| Formula | Space group | Case | Method | Remark | Formation energy [eV per atom] |
|---|---|---|---|---|---|
| MoSeTe | Pm, No. 6 | 2D sheet, 1-layer | optB88-vdW | doubtful: it includes the strain energy of another functional's geometry | -0.32 |
| 3R-InSe | - | 2D sheet, 1-layer | PBE+D3 | doubtful: it includes the strain energy of another functional's geometry | -0.48 |
| ScTaO4 | I-4m2, No. 119 | - | DFT (r2SCAN) | - | -3.48 |
| ZrFe6Si5Ge | P-6m2, No. 187 | - | DFT (LDA) | not the ground state; doubtful: it includes the strain energy of another functional's geometry | -0.59 |